Relaxed structures from a DFT study of Ga on Nb's site at the 1/2⟨111⟩ 71° mixed dislocation in Nb (Im-3m)

They can include metastable forms and reference structures, such as a clean host or a free molecule. Learned potentials proposed many of the starting structures, and made any amorphous part.

The defect in the dipole's cell (GaNb413), relaxed in PBEsol with the first 231 atoms held:
414
Lattice="30.7444 0 -0.4724 1.2565 27.8429 0.4441 0 0 8.5031" pbc="T T T"
Nb 22.261 0.869 -0.158
Nb 30.172 14.878 -0.201
Nb 30.589 0.987 -0.059
Nb 26.394 3.085 -0.128
Nb 18.149 3.307 -0.14
Nb 22.319 5.407 -0.131
Nb 30.457 5.461 -0.126
Nb 26.357 7.661 -0.135
Nb 18.396 7.866 -0.108
Nb 22.403 10.064 -0.128
Nb 30.254 10.107 -0.138
Nb 26.313 12.347 -0.138
Nb 18.601 12.674 -0.056
Nb 22.437 14.836 -0.087
Nb 10.872 8.431 0.123
Nb 23.456 24.223 0.204
Nb 19.292 26.697 0.184
Nb 3.557 7.941 0.307
Nb 3.998 3.44 0.402
Nb 8.165 5.905 0.442
Nb 27.678 26.411 0.353
Nb 27.799 21.94 0.467
Nb 16.674 1.158 0.729
Nb 12.51 3.631 0.707
Nb 28.869 17.155 0.727
Nb 25.028 0.812 0.815
Nb 20.915 3.177 0.809
Nb 29.146 3.159 0.826
Nb 25.023 5.361 0.81
Nb 16.885 5.607 0.83
Nb 29.027 7.71 0.813
Nb 21.031 7.76 0.818
Nb 25.02 9.994 0.808
Nb 28.905 12.417 0.795
Nb 21.147 12.513 0.847
Nb 25.007 14.714 0.813
Nb 25.105 19.421 0.789
Nb 17.26 10.335 0.872
Nb 21.224 17.34 0.932
Nb 13.279 8.176 0.956
Nb 21.863 22.118 1.044
Nb 6.088 8.137 1.176
Nb 22.105 26.534 1.169
Nb 2.453 5.571 1.292
Nb 2.082 10.26 1.252
Nb 26.288 24.153 1.263
Nb 6.842 3.615 1.421
Nb 30.477 26.536 1.359
Nb 19.48 0.996 1.702
Nb 15.344 3.463 1.724
Nb 11.181 5.919 1.677
Nb 27.601 14.728 1.735
Nb 27.798 0.863 1.791
Nb 23.657 3.092 1.754
Nb 27.733 5.382 1.756
Nb 19.61 5.498 1.765
Nb 23.688 7.681 1.753
Nb 15.797 7.991 1.822
Nb 27.645 10.01 1.756
Nb 19.812 10.186 1.781
Nb 23.72 12.387 1.764
Nb 23.726 17.131 1.813
Nb 27.474 19.428 1.751
Nb 19.9 15.005 1.861
Nb 8.502 8.416 1.996
Nb 20.622 24.391 2.023
Nb 24.782 21.933 2.066
Nb 0.938 7.81 2.226
Nb 0.727 12.575 2.179
Nb 24.898 26.41 2.17
Nb 1.182 3.284 2.259
Nb 5.244 5.707 2.257
Nb 29.123 24.231 2.323
Nb 9.678 3.696 2.482
Nb 30.171 14.878 2.633
Nb 22.261 0.869 2.677
Nb 26.394 3.085 2.706
Nb 18.149 3.307 2.694
Nb 22.319 5.407 2.704
Nb 30.457 5.461 2.708
Nb 14.103 5.736 2.703
Nb 26.357 7.661 2.7
Nb 18.396 7.866 2.727
Nb 22.403 10.064 2.706
Nb 30.254 10.107 2.697
Nb 26.313 12.347 2.697
Nb 22.437 14.836 2.748
Nb 26.298 17.023 2.688
Nb 30.589 0.987 2.775
Nb 18.601 12.674 2.778
Nb 22.696 19.679 2.793
Nb 10.872 8.432 2.958
Nb 23.456 24.222 3.039
Nb 19.292 26.697 3.019
Nb 3.557 7.941 3.141
Nb 3.998 3.44 3.236
Nb 27.678 26.411 3.187
Nb 8.165 5.905 3.276
Nb 27.799 21.941 3.302
Nb 12.509 3.631 3.541
Nb 25.028 0.812 3.649
Nb 16.674 1.158 3.563
Nb 20.915 3.177 3.643
Nb 25.023 5.361 3.644
Nb 29.027 7.71 3.647
Nb 25.02 9.994 3.643
Nb 28.905 12.417 3.629
Nb 25.007 14.714 3.648
Nb 28.869 17.155 3.561
Nb 25.105 19.421 3.623
Nb 29.146 3.159 3.66
Nb 16.885 5.607 3.665
Nb 21.031 7.76 3.652
Nb 17.26 10.335 3.706
Nb 21.147 12.513 3.681
Nb 13.28 8.177 3.79
Nb 21.224 17.34 3.766
Nb 21.863 22.118 3.878
Nb 6.088 8.137 4.011
Nb 22.105 26.534 4.003
Nb 2.453 5.571 4.126
Nb 2.081 10.26 4.086
Nb 26.288 24.153 4.098
Nb 30.477 26.536 4.193
Nb 6.842 3.615 4.256
Nb 19.48 0.996 4.537
Nb 11.181 5.919 4.512
Nb 27.798 0.863 4.625
Nb 23.656 3.092 4.588
Nb 15.344 3.463 4.558
Nb 27.733 5.382 4.591
Nb 19.61 5.498 4.599
Nb 23.688 7.681 4.587
Nb 27.644 10.01 4.591
Nb 19.812 10.186 4.616
Nb 23.72 12.387 4.599
Nb 27.601 14.728 4.57
Nb 23.726 17.131 4.647
Nb 27.474 19.429 4.585
Nb 15.797 7.991 4.657
Nb 19.9 15.005 4.695
Nb 8.502 8.416 4.83
Nb 24.783 21.933 4.901
Nb 20.622 24.391 4.857
Nb 0.727 12.575 5.013
Nb 24.898 26.41 5.004
Nb 1.182 3.284 5.094
Nb 5.244 5.707 5.091
Nb 0.938 7.81 5.06
Nb 29.124 24.231 5.158
Nb 9.678 3.696 5.316
Nb 22.261 0.869 5.511
Nb 26.393 3.085 5.54
Nb 18.149 3.307 5.528
Nb 22.319 5.407 5.538
Nb 30.457 5.461 5.543
Nb 14.103 5.736 5.537
Nb 26.357 7.661 5.534
Nb 22.403 10.064 5.54
Nb 30.254 10.107 5.531
Nb 26.313 12.347 5.531
Nb 30.171 14.878 5.467
Nb 26.298 17.023 5.523
Nb 30.589 0.987 5.609
Nb 18.396 7.866 5.561
Nb 18.601 12.674 5.613
Nb 22.437 14.836 5.582
Nb 22.696 19.679 5.628
Nb 10.872 8.432 5.792
Nb 23.456 24.222 5.873
Nb 19.292 26.697 5.853
Nb 3.557 7.941 5.976
Nb 27.678 26.411 6.021
Nb 3.998 3.44 6.071
Nb 8.165 5.905 6.11
Nb 27.799 21.941 6.136
Nb 16.674 1.158 6.397
Nb 12.51 3.63 6.376
Nb 28.869 17.155 6.396
Nb 25.028 0.812 6.483
Nb 20.914 3.177 6.478
Nb 29.146 3.159 6.495
Nb 25.023 5.361 6.478
Nb 16.885 5.607 6.499
Nb 29.027 7.71 6.481
Nb 21.031 7.76 6.487
Nb 25.02 9.994 6.477
Nb 17.26 10.335 6.54
Nb 28.905 12.417 6.463
Nb 21.147 12.513 6.516
Nb 25.007 14.714 6.482
Nb 25.105 19.422 6.458
Nb 13.28 8.177 6.625
Nb 21.224 17.34 6.6
Nb 21.863 22.118 6.712
Nb 6.088 8.137 6.845
Nb 22.105 26.534 6.838
Nb 2.082 10.26 6.921
Nb 26.288 24.153 6.932
Nb 2.453 5.571 6.96
Nb 30.477 26.536 7.027
Nb 6.842 3.615 7.09
Nb 11.181 5.919 7.346
Nb 19.48 0.996 7.371
Nb 23.656 3.092 7.422
Nb 15.344 3.463 7.393
Nb 27.733 5.382 7.425
Nb 19.61 5.498 7.433
Nb 23.687 7.681 7.422
Nb 27.644 10.01 7.425
Nb 19.812 10.186 7.45
Nb 23.72 12.387 7.433
Nb 27.601 14.728 7.404
Nb 27.474 19.429 7.42
Nb 27.798 0.863 7.459
Nb 15.797 7.991 7.491
Nb 19.9 15.005 7.529
Nb 23.726 17.131 7.482
Nb 8.502 8.416 7.665
Nb 24.782 21.933 7.735
Nb 20.622 24.391 7.691
Nb 0.727 12.575 7.847
Nb 24.898 26.41 7.838
Nb 1.182 3.284 7.928
Nb 5.244 5.707 7.926
Nb 0.938 7.81 7.894
Nb 29.124 24.231 7.992
Nb 9.678 3.696 8.15
Nb 14.103 5.736 8.371
Nb 26.298 17.023 8.357
Nb 22.696 19.679 8.462
Nb 14.751 10.515 -0.019
Nb 18.715 17.52 0.043
Nb 10.964 13.143 0.097
Nb 14.827 15.346 0.062
Nb 19.08 22.247 0.085
Nb 7.106 10.691 0.188
Nb 3.264 12.77 0.235
Nb 8.291 1.435 0.559
Nb 13.537 13.021 0.996
Nb 17.372 15.18 0.968
Nb 13.554 17.796 1.049
Nb 17.57 19.986 1.025
Nb 5.532 22.368 1.047
Nb 1.228 24.403 0.981
Nb 9.574 24.742 1.049
Nb 5.382 26.852 0.976
Nb 9.676 10.83 1.058
Nb 5.805 12.97 1.116
Nb 1.966 15.077 1.15
Nb 9.664 15.523 1.059
Nb 5.73 17.747 1.057
Nb 1.674 19.904 1.075
Nb 9.611 20.183 1.062
Nb 13.629 22.435 1.052
Nb 17.813 24.546 1.052
Nb 13.702 26.981 1.068
Nb 2.666 1.145 1.397
Nb 30.726 22.14 1.487
Nb 11.068 1.441 1.575
Nb 31.371 17.389 1.603
Nb 12.248 10.724 1.934
Nb 16.075 12.851 1.887
Nb 20.174 19.864 1.926
Nb 8.374 13.126 2.014
Nb 4.505 15.272 2.04
Nb 12.26 15.452 1.972
Nb 16.159 17.669 1.968
Nb 8.339 17.861 2.009
Nb 4.27 20.029 1.982
Nb 12.251 20.165 2.013
Nb 8.255 22.434 2.012
Nb 16.351 22.353 1.984
Nb 4.048 24.556 1.961
Nb 12.32 24.771 1.982
Nb 16.485 26.858 2.044
Nb 8.17 26.978 1.957
Nb 4.602 10.458 2.143
Nb 5.49 1.308 2.389
Nb 13.861 1.319 2.575
Nb 29.885 19.709 2.568
Nb 14.751 10.516 2.815
Nb 2.56 26.695 2.825
Nb 10.965 13.141 2.933
Nb 14.827 15.343 2.899
Nb 18.714 17.519 2.877
Nb 10.958 17.853 2.939
Nb 6.935 20.133 2.931
Nb 14.918 20.091 2.939
Nb 19.081 22.247 2.918
Nb 2.777 22.272 2.926
Nb 10.949 22.496 2.929
Nb 6.834 24.667 2.928
Nb 15.048 24.673 2.936
Nb 10.938 27.035 2.93
Nb 7.107 10.69 3.022
Nb 7.077 15.447 2.962
Nb 3.148 17.584 2.964
Nb 3.264 12.77 3.068
Nb 8.289 1.435 3.394
Nb 13.537 13.021 3.835
Nb 17.373 15.18 3.804
Nb 1.228 24.403 3.817
Nb 5.379 26.858 3.803
Nb 9.676 10.829 3.894
Nb 5.803 12.969 3.947
Nb 9.659 15.51 3.885
Nb 5.722 17.737 3.885
Nb 13.564 17.788 3.874
Nb 1.672 19.905 3.915
Nb 17.575 19.988 3.852
Ga 9.615 20.183 3.879
Nb 5.524 22.374 3.871
Nb 13.64 22.436 3.879
Nb 17.814 24.546 3.887
Nb 9.573 24.754 3.874
Nb 13.703 26.983 3.908
Nb 1.966 15.075 3.984
Nb 2.665 1.146 4.233
Nb 30.726 22.139 4.322
Nb 11.068 1.44 4.41
Nb 31.373 17.389 4.437
Nb 16.075 12.851 4.721
Nb 12.247 10.724 4.768
Nb 8.373 13.123 4.847
Nb 12.243 15.482 4.808
Nb 16.16 17.668 4.802
Nb 8.322 17.835 4.824
Nb 20.177 19.863 4.763
Nb 4.311 20.032 4.819
Nb 12.292 20.167 4.831
Nb 16.354 22.354 4.818
Nb 8.233 22.473 4.832
Nb 4.047 24.557 4.795
Nb 12.298 24.736 4.82
Nb 8.169 26.981 4.793
Nb 4.501 15.27 4.874
Nb 16.483 26.856 4.878
Nb 4.602 10.456 4.978
Nb 5.49 1.309 5.223
Nb 13.86 1.318 5.411
Nb 29.887 19.708 5.405
Nb 14.751 10.517 5.65
Nb 14.824 15.344 5.734
Nb 18.716 17.519 5.711
Nb 6.975 20.13 5.748
Nb 10.927 22.455 5.748
Nb 2.558 26.698 5.658
Nb 10.965 13.143 5.766
Nb 7.06 15.416 5.797
Nb 3.15 17.585 5.799
Nb 10.941 17.875 5.756
Nb 14.958 20.087 5.775
Nb 19.081 22.247 5.752
Nb 2.779 22.27 5.76
Nb 6.812 24.7 5.766
Nb 15.046 24.671 5.771
Nb 10.936 27.031 5.765
Nb 7.106 10.69 5.855
Nb 3.264 12.77 5.902
Nb 8.287 1.434 6.228
Nb 17.373 15.182 6.639
Nb 5.38 26.855 6.643
Nb 9.675 10.83 6.73
Nb 13.536 13.021 6.666
Nb 9.654 15.522 6.711
Nb 5.732 17.745 6.711
Nb 13.558 17.797 6.702
Nb 1.675 19.903 6.743
Nb 17.572 19.987 6.692
Nb 9.616 20.178 6.699
Nb 5.534 22.374 6.698
Nb 13.629 22.428 6.703
Nb 1.229 24.404 6.651
Nb 17.814 24.545 6.723
Nb 9.572 24.742 6.701
Nb 13.699 26.977 6.735
Nb 5.804 12.97 6.786
Nb 1.967 15.075 6.82
Nb 2.662 1.148 7.067
Nb 11.068 1.44 7.243
Nb 30.726 22.139 7.155
Nb 31.372 17.39 7.271
Nb 12.248 10.725 7.602
Nb 16.074 12.851 7.554
Nb 16.158 17.666 7.639
Nb 20.177 19.863 7.596
Nb 4.045 24.555 7.632
Nb 8.172 26.98 7.63
Nb 8.375 13.126 7.683
Nb 4.502 15.274 7.711
Nb 12.253 15.466 7.65
Nb 8.333 17.85 7.672
Nb 4.29 20.033 7.661
Nb 12.266 20.164 7.673
Nb 8.246 22.447 7.671
Nb 16.35 22.356 7.656
Nb 12.308 24.757 7.662
Nb 16.483 26.856 7.711
Nb 4.602 10.456 7.812
Nb 5.489 1.309 8.059
Nb 13.862 1.32 8.244
Nb 29.884 19.709 8.238
Nb 2.56 26.696 8.494
Nb 7.068 15.432 8.623
Nb 3.151 17.582 8.63
Nb 10.946 17.868 8.594
Nb 6.96 20.131 8.591
Nb 14.938 20.09 8.598
Nb 2.779 22.274 8.592
Nb 10.936 22.471 8.592
Nb 6.823 24.686 8.589
Nb 15.048 24.669 8.603
Nb 10.934 27.032 8.596

The defect in the perfect supercell (GaNb215), relaxed in PBEsol with the first 36 atoms held:
216
Lattice="21.3781 0 -0.9448 12.0252 20.8283 0 0 0 8.5031" pbc="T T T"
Nb 8.017 9.257 0
Nb 12.025 11.571 0
Nb 24.05 13.886 0
Nb 20.042 16.2 0
Nb 10.689 9.257 0.945
Nb 6.681 11.571 0.945
Nb 18.706 13.886 0.945
Nb 22.714 16.2 0.945
Nb 9.353 6.943 1.89
Nb 9.353 11.571 1.89
Nb 21.378 13.886 1.89
Nb 21.378 18.514 1.89
Nb 8.017 9.257 2.834
Nb 12.025 11.571 2.834
Nb 24.05 13.886 2.834
Nb 20.042 16.2 2.834
Nb 10.689 9.257 3.779
Nb 6.681 11.571 3.779
Nb 18.706 13.886 3.779
Nb 22.714 16.2 3.779
Nb 9.353 6.943 4.724
Nb 9.353 11.571 4.724
Nb 21.378 13.886 4.724
Nb 21.378 18.514 4.724
Nb 8.017 9.257 5.669
Nb 12.025 11.571 5.669
Nb 24.05 13.886 5.669
Nb 20.042 16.2 5.669
Nb 10.689 9.257 6.614
Nb 6.681 11.571 6.614
Nb 18.706 13.886 6.614
Nb 22.714 16.2 6.614
Nb 9.353 6.943 7.558
Nb 9.353 11.571 7.558
Nb 21.378 13.886 7.558
Nb 21.378 18.514 7.558
Nb 8.014 0.001 0
Nb 16.04 0.004 0
Nb 3.984 2.316 0.007
Nb 12.029 2.314 0.005
Ga 20.042 2.313 0
Nb 8.014 4.628 0.001
Nb 16.04 4.624 -0.002
Nb 24.044 4.625 0
Nb 12.027 6.941 0.001
Nb 20.043 6.934 0
Nb 16.036 9.255 -0.003
Nb 24.048 9.257 0.001
Nb 20.043 11.569 0
Nb 8.019 13.886 0.002
Nb 16.033 13.885 -0.002
Nb 12.025 16.203 -0.002
Nb 28.061 16.2 -0.001
Nb 16.029 18.517 -0.001
Nb 24.053 18.516 0.001
Nb 32.067 18.523 -0.001
Nb 12.028 20.82 -0.001
Nb 2.666 0.004 0.946
Nb 10.692 0.001 0.944
Nb 6.678 2.315 0.94
Nb 14.721 2.313 0.937
Nb 10.692 4.628 0.945
Nb 18.704 4.636 0.945
Nb 6.678 6.941 0.944
Nb 14.702 6.94 0.946
Nb 22.703 6.924 0.936
Nb 18.706 9.254 0.947
Nb 14.698 11.572 0.947
Nb 22.712 11.571 0.943
Nb 10.688 13.888 0.945
Nb 26.723 13.886 0.946
Nb 14.695 16.201 0.948
Nb 18.704 18.517 0.944
Nb 26.725 18.515 0.947
Nb 30.724 20.822 0.953
Nb 5.342 0.001 1.89
Nb 13.369 0.001 1.889
Nb 21.363 0.026 1.871
Nb 1.344 2.312 1.893
Nb 9.356 2.315 1.89
Nb 17.404 2.314 1.869
Nb 5.341 4.627 1.889
Nb 13.369 4.626 1.888
Nb 21.364 4.601 1.869
Nb 25.382 6.939 1.886
Nb 17.363 6.955 1.901
Nb 5.344 9.255 1.888
Nb 13.363 9.257 1.889
Nb 21.376 9.253 1.887
Nb 17.37 11.572 1.89
Nb 25.385 11.57 1.887
Nb 13.359 13.887 1.888
Nb 9.354 16.202 1.892
Nb 17.368 16.202 1.89
Nb 25.386 16.2 1.89
Nb 13.349 18.534 1.88
Nb 29.388 18.498 1.902
Nb 8.019 0 2.834
Nb 16.054 0.006 2.826
Nb 4.024 2.315 2.843
Nb 12.032 2.314 2.831
Nb 20.043 2.315 2.82
Nb 8.017 4.629 2.834
Nb 16.055 4.617 2.826
Nb 24.034 4.616 2.825
Nb 12.03 6.943 2.837
Nb 20.04 6.923 2.825
Nb 16.035 9.254 2.835
Nb 24.046 9.253 2.829
Nb 20.041 11.57 2.835
Nb 8.016 13.885 2.836
Nb 16.032 13.889 2.835
Nb 12.023 16.206 2.832
Nb 28.06 16.202 2.838
Nb 16.029 18.519 2.832
Nb 24.054 18.514 2.836
Nb 32.065 18.533 2.825
Nb 2.656 0.012 3.771
Nb 10.691 0 3.778
Nb 18.716 0.013 3.793
Nb 6.68 2.315 3.779
Nb 14.698 2.312 3.782
Nb 22.698 2.315 3.791
Nb 10.69 4.628 3.778
Nb 18.715 4.614 3.792
Nb 6.678 6.941 3.78
Nb 14.701 6.936 3.783
Nb 22.714 6.944 3.777
Nb 18.709 9.253 3.781
Nb 14.697 11.574 3.78
Nb 22.714 11.571 3.776
Nb 10.688 13.888 3.779
Nb 26.722 13.883 3.78
Nb 14.696 16.206 3.776
Nb 18.704 18.517 3.781
Nb 26.725 18.518 3.786
Nb 5.338 0.001 4.728
Nb 13.369 -0.001 4.721
Nb 21.369 0.014 4.71
Nb 9.353 2.314 4.724
Nb 17.387 2.313 4.711
Nb 5.336 4.63 4.726
Nb 13.368 4.628 4.72
Nb 21.368 4.615 4.709
Nb 17.37 6.944 4.722
Nb 5.344 9.257 4.721
Nb 13.362 9.256 4.725
Nb 21.373 9.254 4.719
Nb 17.371 11.569 4.727
Nb 25.387 11.574 4.723
Nb 13.36 13.887 4.721
Nb 9.358 16.203 4.729
Nb 17.369 16.201 4.723
Nb 25.387 16.2 4.727
Nb 13.361 18.513 4.726
Nb 29.395 18.512 4.726
Nb 8.016 0.001 5.67
Nb 16.05 0.012 5.678
Nb 4.008 2.317 5.666
Nb 12.026 2.314 5.668
Nb 20.041 2.313 5.682
Nb 8.015 4.629 5.67
Nb 16.05 4.617 5.676
Nb 24.03 4.622 5.677
Nb 4.006 6.939 5.662
Nb 12.027 6.94 5.667
Nb 20.045 6.924 5.677
Nb 16.036 9.251 5.672
Nb 24.049 9.255 5.665
Nb 20.043 11.569 5.669
Nb 8.017 13.886 5.671
Nb 16.034 13.883 5.668
Nb 12.021 16.204 5.666
Nb 28.063 16.204 5.674
Nb 16.031 18.521 5.664
Nb 24.052 18.516 5.668
Nb 32.069 18.533 5.677
Nb 2.651 0.012 6.621
Nb 10.688 0 6.613
Nb 18.721 0.027 6.634
Nb 6.674 2.315 6.616
Nb 14.682 2.314 6.604
Nb 22.679 2.314 6.633
Nb 10.688 4.629 6.614
Nb 18.722 4.602 6.631
Nb 6.676 6.943 6.612
Nb 14.702 6.938 6.616
Nb 22.721 6.959 6.601
Nb 18.709 9.251 6.616
Nb 14.699 11.567 6.613
Nb 22.714 11.572 6.612
Nb 10.69 13.887 6.612
Nb 26.724 13.887 6.616
Nb 14.696 16.203 6.613
Nb 18.702 18.515 6.611
Nb 26.727 18.518 6.616
Nb 21.385 4.634 7.55
Nb 13.368 18.501 7.547
Nb 5.337 0.003 7.56
Nb 13.365 0.001 7.558
Nb 9.35 2.314 7.558
Nb 17.362 2.316 7.554
Nb 5.337 4.628 7.559
Nb 13.364 4.628 7.557
Nb 17.382 6.922 7.568
Nb 5.345 9.257 7.558
Nb 13.363 9.255 7.558
Nb 21.377 9.255 7.556
Nb 17.372 11.57 7.56
Nb 25.386 11.571 7.557
Nb 13.361 13.885 7.558
Nb 9.355 16.204 7.561
Nb 17.368 16.2 7.559
Nb 25.387 16.202 7.56
Nb 29.407 18.533 7.567
Nb 4.006 6.942 8.5
